KAgReCl$_6$ (space group P-31c, trigonal) | r2SCAN+rVV10 shifted to the HSE06 gap | refractive index extrapolated to infinite wavelength 1.86 | high-frequency dielectric constant 3.46 | optical constant n at 589 nm 1.93 | long-wavelength refractive-index anisotropy 0.066 | Δn at 589 nm 0.101 | Abbe number 13
Zr6CI12 (space group R-3) | r2SCAN+rVV10 shifted to the HSE06 gap | refractive index extrapolated to infinite wavelength 3.07 | high-frequency dielectric constant 9.42 | optical constant n at 589 nm 3.23 | long-wavelength refractive-index anisotropy 0.072 | Δn at 589 nm 0.110 | direct absorption onset at α = 1 μm⁻¹ 0.75 eV
cubic CdTe | r2SCAN+rVV10 shifted to the HSE06 gap | refractive index extrapolated to infinite wavelength 2.68 | high-frequency dielectric constant 7.17 | optical constant n at 589 nm 2.99 | direct absorption onset at α = 1 μm⁻¹ 1.61 eV | theoretical excess of the optical onset over the energy gap 0.03 eV | direct absorption onset at α = 10 μm⁻¹ 2.80 eV; vs experiment: refractive index 2.69 (at 10000 nm, 298 K), electronic permittivity 7.194
Cs$_2$ThCl$_6$ (space group P-3m1, trigonal) | r2SCAN+rVV10 shifted to the HSE06 gap | refractive index extrapolated to infinite wavelength 1.72 | high-frequency dielectric constant 2.95 | optical constant n at 589 nm 1.74 | long-wavelength refractive-index anisotropy 0.017 | Δn at 589 nm 0.018 | Abbe number 44
C10H18Cl4CuN4 (space group P-1) | r2SCAN+rVV10 shifted to the HSE06 gap | refractive index extrapolated to infinite wavelength 1.68 | high-frequency dielectric constant 2.82 | optical constant n at 589 nm 1.72 | long-wavelength refractive-index anisotropy 0.113 | Δn at 589 nm 0.128 | direct absorption onset at α = 1 μm⁻¹ 2.72 eV
Na2TlBiBr6 (space group R3) | r2SCAN+rVV10 shifted to the HSE06 gap | refractive index extrapolated to infinite wavelength 2.03 | high-frequency dielectric constant 4.13 | optical constant n at 589 nm 2.13 | long-wavelength refractive-index anisotropy 0.007 | Δn at 589 nm 0.007 | Abbe number 14
Na$_3$Y(BO$_3$)$_2$ (space group P2$_1$/c, monoclinic) | r2SCAN shifted to the HSE06 gap | refractive index extrapolated to infinite wavelength 1.61 | high-frequency dielectric constant 2.59 | optical constant n at 589 nm 1.62 | long-wavelength refractive-index anisotropy 0.029 | Δn at 589 nm 0.030 | Abbe number 58
monoclinic Cs₂UCl₅F (space group Cm, no. 8) | r2SCAN+U shifted to the HSE06 gap | refractive index extrapolated to infinite wavelength 1.64 | high-frequency dielectric constant 2.69 | optical constant n at 589 nm 1.66 | long-wavelength refractive-index anisotropy 0.018 | Δn at 589 nm 0.019 | Abbe number 41
Cs3Fe2Cl9 (space group P-3m1) | r2SCAN+U+rVV10 shifted to the HSE06 gap | refractive index extrapolated to infinite wavelength 1.91 | high-frequency dielectric constant 3.63 | optical constant n at 589 nm 2.01 | long-wavelength refractive-index anisotropy 0.018 | Δn at 589 nm 0.027 | Abbe number 9.0
K$_3$In$_4$Br$_8$ (space group C2/m, monoclinic) | r2SCAN+rVV10 shifted to the HSE06 gap | refractive index extrapolated to infinite wavelength 2.08 | high-frequency dielectric constant 4.34 | optical constant n at 589 nm 2.14 | long-wavelength refractive-index anisotropy 0.077 | Δn at 589 nm 0.042 | direct absorption onset at α = 1 μm⁻¹ 0.94 eV
BiSb$_3$Se$_6$ (space group P2$_1$/m, monoclinic) | r2SCAN+rVV10 shifted to the HSE06 gap | refractive index extrapolated to infinite wavelength 3.98 | high-frequency dielectric constant 15.8 | optical constant n at 589 nm 5.06 | long-wavelength refractive-index anisotropy 0.427 | Δn at 589 nm 0.987 | direct absorption onset at α = 1 μm⁻¹ 1.14 eV
LaNiBi (space group F-43m) | r2SCAN shifted to the HSE06 gap | refractive index extrapolated to infinite wavelength 4.17 | high-frequency dielectric constant 17.4 | optical constant n at 589 nm 4.61 | direct absorption onset at α = 1 μm⁻¹ 1.42 eV | theoretical excess of the optical onset over the energy gap 0.87 eV | direct absorption onset at α = 10 μm⁻¹ 1.62 eV
In$_2$CrNpO$_8$ (space group Cmmm, orthorhombic) | r2SCAN shifted to the HSE06 gap | refractive index extrapolated to infinite wavelength 2.25 | high-frequency dielectric constant 5.05 | optical constant n at 589 nm 2.35 | long-wavelength refractive-index anisotropy 0.332 | Δn at 589 nm 0.411 | direct absorption onset at α = 1 μm⁻¹ 2.98 eV
BiCdBr (space group Cm, monoclinic) | r2SCAN shifted to the HSE06 gap + SOC | refractive index extrapolated to infinite wavelength 3.29 | high-frequency dielectric constant 10.8 | optical constant n at 589 nm 3.13 | long-wavelength refractive-index anisotropy 0.665 | Δn at 589 nm 0.517 | direct absorption onset at α = 1 μm⁻¹ 0.74 eV
Ba4OF6 (space group P42/nmc) | r2SCAN shifted to the HSE06 gap | refractive index extrapolated to infinite wavelength 1.56 | high-frequency dielectric constant 2.43 | optical constant n at 589 nm 1.57 | long-wavelength refractive-index anisotropy 0.005 | Δn at 589 nm 0.005 | Abbe number 57
Rb$_3$YbF$_6$ (space group P2$_1$/c, monoclinic) | r2SCAN shifted to the HSE06 gap | refractive index extrapolated to infinite wavelength 1.36 | high-frequency dielectric constant 1.85 | optical constant n at 589 nm 1.36 | long-wavelength refractive-index anisotropy 0.003 | Δn at 589 nm 0.003 | Abbe number 170